Computed values

compound, space group, system, functional, remark, result
nickel disilicide, "Fm3̄m, No. 225", "(100)-oriented surface, fluorite-type structure, 16.2 Å slab, relaxed in the 1×1 cell, cut between atomic planes 1.35 Å apart, with Si outermost on one side and Ni on the other, on the side cut with Ni outermost, for the outermost Ni atom", r2SCAN meta-GGA, -, out-of-plane displacement Δz from the bulk site (positive outward) -0.20 Å; in-plane displacement from the bulk position 0.00 Å; partial charge from Bader analysis -0.77 e; shortest Ni-Si interatomic distance 2.207 Å
gallium sesquioxide, "C2/m, No. 12", "(010)-oriented surface, β-gallia-type structure, axes b < c < a, β = 104°, 13.7 Å slab, relaxed in the 1×1 cell, a cut that shares one atomic plane's atoms between the two sides, with Ga and O outermost on both sides, for the O atom 0.11 Å below the outermost atom", r2SCAN meta-GGA, "a lower structure may be missing; may depend on the slab's thickness; the clean faces are a reconstruction, which may need heat to form", out-of-plane displacement Δz from the bulk site (positive outward) 0.05 Å; in-plane displacement from the bulk position 0.64 Å; partial charge from Bader analysis -1.26 e; shortest O-Ga interatomic distance 1.889 Å
moly disilicide, "P6₂22, No. 180", "(101̄1)-oriented surface, C40 structure, 17.0 Å slab, relaxed in the 1×1 cell, a cut that shares one atomic plane's atoms between the two sides, with Si outermost on both sides, for the Si atom 0.51 Å below the outermost atom", r2SCAN meta-GGA, "r2SCAN probably overstates the clean faces' magnetism; treated as a metal, though r2SCAN gives it a small gap", out-of-plane displacement Δz from the bulk site (positive outward) -0.03 Å; in-plane displacement from the bulk position 0.06 Å; partial charge from Bader analysis -0.16 e; closest Si–Si separation 2.496 Å
elemental rhodium, "Fm3̄m, No. 225", "[11̄2] step on the (110) surface, unreconstructed, one layer high, from the vicinal (13 11 -1) surface with terraces 13.1 Å wide, mean over the Rh atoms with 11 neighbours within 3.20 Å", DFT (PBEsol), -, displacement Δz from the ideal bulk site along the outward normal of the vicinal surface 0.03 Å; average bond length change relative to bulk -0.5 %; mean energy of the filled d states (EF set to zero) -3.01 eV
iron monoaluminide, "Pm3̄m, No. 221", "(111)-oriented surface, 16.4 Å slab, relaxed in the 1×1 cell, cut between atomic planes 0.82 Å apart, with Fe outermost on one side and Al on the other, on the side cut with Al outermost, for the Fe atom 2.41 Å below the outermost atom", r2SCAN meta-GGA, "a lower, probably false magnetic state was set aside", out-of-plane displacement Δz from the bulk site (positive outward) 0.01 Å; in-plane displacement from the bulk position 0.00 Å; partial charge from Bader analysis -1.98 e; shortest Fe-Al interatomic distance 2.415 Å
palladium monosilicide, "Pnma, No. 62", "(101)-oriented surface, MnP-type structure, axes b < a < c, 16.5 Å slab, relaxed in the 1×1 cell, cut between atomic planes 0.85 Å apart, with Si outermost on both sides, for the outermost Si atom", r2SCAN meta-GGA, -, out-of-plane displacement Δz from the bulk site (positive outward) -0.36 Å; in-plane displacement from the bulk position 1.83 Å; partial charge from Bader analysis 0.45 e; shortest Si-Pd interatomic distance 2.451 Å
Co, Fm-3m, "open step along [11-2] on the (111) surface, unreconstructed, one layer high, from the vicinal (243) surface with terraces 7.3 Å wide, for the Co atom with 10 neighbours within 2.94 Å", DFT (PBEsol), -, displacement Δz from the ideal bulk site along the outward normal of the vicinal surface 0.02 Å; average bond length change relative to bulk -0.3 %; mean energy of the filled d states (EF set to zero) -2.13 eV; magnetic moment on the atom 1.67 μB
aluminium nitride, "P6₃mc, No. 186", "(101̄1)-oriented surface, wurtzite structure, 18.9 Å slab, relaxed in the 1×1 cell, cut between atomic planes 0.39 Å apart, with Al outermost on both sides, on one of the slab's two faces, for the outermost Al atom", r2SCAN meta-GGA, may depend on the slab's thickness, "surface-normal shift from the bulk lattice site (positive toward the vacuum, lower of 2 different values) -0.34 Å; surface-normal relaxation from the bulk site, positive outward, greater of 2 distinct values -0.28 Å; lateral shift from the ideal bulk position, minimum of 2 distinct values 0.05 Å; in-plane displacement from the bulk position, larger of its 2 distinct values 1.01 Å; q_Bader (lower of 2 distinct values) 1.92 e; Bader atomic charge (maximum of 2 unique values) 2.33 e"
rhenium, "P6₃/mmc, No. 194", "(101̄1)-oriented surface, 16.8 Å slab, relaxed in the 1×1 cell, cut between atomic planes 1.75 Å apart, for the Re atom 0.33 Å below the outermost atom", r2SCAN meta-GGA, "in r2SCAN the structure is unstable, or nearly so, even before it's strained", out-of-plane displacement Δz from the bulk site (positive outward) -0.05 Å; in-plane displacement from the bulk position 0.07 Å; partial charge from Bader analysis -0.07 e; closest Re–Re separation 2.676 Å
titanium, "P6₃/mmc, No. 194", "(112̄0)-oriented surface, 16.1 Å slab, relaxed in the 1×1 cell, cut between atomic planes 1.47 Å apart, for the outermost Ti atom", r2SCAN meta-GGA, "a lower magnetic state may have been missed; in r2SCAN the structure is unstable, or nearly so, even before it's strained; r2SCAN probably overstates the clean faces' magnetism", out-of-plane displacement Δz from the bulk site (positive outward) -0.13 Å; in-plane displacement from the bulk position 0.18 Å; closest Ti–Ti separation 2.707 Å
boron nitride, "F4̄3m, No. 216", "(111)-oriented surface, 18.8 Å slab, relaxed in the 1×1 cell, cut between atomic planes 1.56 Å apart, with B outermost on one side and N on the other, on the side cut with B outermost, for the N atom 2.49 Å below the outermost atom", r2SCAN meta-GGA, may depend on the slab's thickness; the slab has begun to turn into another phase, out-of-plane displacement Δz from the bulk site (positive outward) 0.03 Å; in-plane displacement from the bulk position 0.00 Å; partial charge from Bader analysis -2.26 e; shortest N-B interatomic distance 1.556 Å; magnetic moment on the atom 0.01 μB
iridium monosilicide, "Pnma, No. 62", "(001)-oriented surface, MnP-type structure, axes b < a < c, 18.8 Å slab, relaxed in the 1×1 cell, cut between atomic planes 0.79 Å apart, with Si outermost on both sides, for the Si atom 2.19 Å below the outermost atom", r2SCAN meta-GGA, r2SCAN probably overstates the clean faces' magnetism, out-of-plane displacement Δz from the bulk site (positive outward) -0.04 Å; in-plane displacement from the bulk position 0.03 Å; partial charge from Bader analysis 1.42 e; shortest Si-Ir interatomic distance 2.371 Å
zirconium disulphide, "P3̄m1, No. 164", "(0001)-oriented surface, 1T polytype, 17.6 Å slab, relaxed in the 1×1 cell, cut between atomic planes 2.97 Å apart, with S outermost on both sides, for the Zr atom 1.44 Å below the outermost atom", r²SCAN+rVV10, -, out-of-plane displacement Δz from the bulk site (positive outward) 0.00 Å; in-plane displacement from the bulk position 0.00 Å; partial charge from Bader analysis 2.17 e; shortest Zr-S interatomic distance 2.566 Å
nickel, "Fm3̄m, No. 225", "step-edge kink (close-packed B step with triangular microfacets) on the (111) facet, unreconstructed, from the vicinal (13 15 7) surface with kinks 8.6 Å apart and terraces 7.1 Å wide, mean over the Ni atoms with 9 neighbours within 2.94 Å", DFT (PBEsol), -, displacement Δz from the ideal bulk site along the outward normal of the vicinal surface -0.02 Å; average bond length change relative to bulk -0.7 %; mean energy of the filled d states (EF set to zero) -1.84 eV; magnetic moment on the atom 0.69 μB
magnesium monoxide, "Fm3̄m, No. 225", "(111)-oriented surface, 17.0 Å slab, relaxed in the 1×1 cell, cut between atomic planes 1.21 Å apart, with O outermost on one side and Mg on the other, on the side cut with Mg outermost, for the O atom 1.22 Å below the outermost atom", r2SCAN meta-GGA, may depend on the slab's thickness, out-of-plane displacement Δz from the bulk site (positive outward) 0.01 Å; in-plane displacement from the bulk position 0.00 Å; partial charge from Bader analysis -1.88 e; shortest O-Mg interatomic distance 2.101 Å; magnetic moment on the atom 0.00 μB
beryllium monoxide, "P6₃mc, No. 186", "(0001)-oriented surface, wurtzite structure, 21.9 Å slab, relaxed in the 1×1 cell, cut between atomic planes 1.65 Å apart, with Be outermost on one side and O on the other, on the side cut with Be outermost, for the Be atom 2.20 Å below the outermost atom", r2SCAN meta-GGA, may depend on the slab's thickness, out-of-plane displacement Δz from the bulk site (positive outward) 0.00 Å; in-plane displacement from the bulk position 0.00 Å; partial charge from Bader analysis 1.73 e; shortest Be-O interatomic distance 1.628 Å; magnetic moment on the atom 0.00 μB